First-principles data

crystal; system; theory; remark; core-level Hf 4f7/2 binding energy (from the vacuum level of the adsorbate-free surface, calibrated to one measured line) [eV]
surface-hydroxylated m-HfO2(-111) (2.3 OH_t and 2.3 OH_br per nm²); "surface Hf atom (bonded to 6 O, and to O of the adsorbate; 1.6 Å below the adsorbate-free surface's top heavy atom) beside the adsorbed product of the step Ru(dmbd)(CO)3 → Ru(dmbd)(CO)2* + CO (dmbd = 2,3-dimethylbutadiene), adsorption density 0.76 nm⁻²"; r²SCAN ΔSCF on r²SCAN+rVV10 geometries; "its lab check passed, but had no case like this; its calibration, in a metal, may not carry over; the product may have lower forms; less sure for a transition metal in a compound"; 21.63